Within DFT-PBEsol, LiScPb2O6 (R3) (-0.8% uniaxial strain along [11-20]) (remark: doubtful) is found to have a static dielectric constant ε0 of 19.

Within DFT (r2SCAN), Al4P2AsSb (Pmm2) is found to have a hole eff. mass (directional harmonic avg.) of 0.368 m_e.